PdTeI2 (P21/m), +1.5% shear strain between [100] and [010] by v2-sregTM (remark: doubtful: this method may have relaxed the cell to another structure than the given one) → density of states within about 0.2 eV of the Fermi energy 0.082 states/eV per atom
LiMgIr4Sn4 (Pmm2), +0.75% biaxial strain parallel to (001) by DFT-PBEsol → density of states within about 0.2 eV of the Fermi energy 0.436 states/eV per atom, mean in-plane stress (negative in compression) 1.289 GPa
YC2 (C2/m) by SG4 → density of states within about 0.2 eV of the Fermi energy 0.119 states/eV per atom
Mn2FeCoNi2 (P3m1) by SOGGA → density of states within about 0.2 eV of the Fermi energy 1.154 states/eV per atom, degree of spin polarisation around E_F -53.17 %, max. atomic spin moment m_s 3.279 Bohr magnetons